DFT results

Calculations on orthorhombic EuCu2 (Imma, No. 74) with r²SCAN yield a free-carrier plasma energy without interband screening of 3.68 eV, a lowest bare plasma energy over all polarisations of 3.41 eV, a ħω of the lowest plasmon of 11.68 eV, a localised surface plasmon Q factor (−ε_1/ε_2) for 633 nm light of 0.42, a solar absorptance at zero transmittance of 39 % and a visible transmittance T_vis at a film thickness of 10 nm of 30 %.

Calculations on LaNi12B6 (Cmc21) with r²SCAN yield a free-carrier plasma energy without interband screening of 2.33 eV, a lowest bare plasma energy over all polarisations of 1.51 eV, a ħω of the lowest plasmon of 18.07 eV, a localised surface plasmon Q factor (−ε_1/ε_2) for 633 nm light of 0.20, a solar absorptance at zero transmittance of 41 % and a visible transmittance T_vis at a film thickness of 10 nm of 27 %.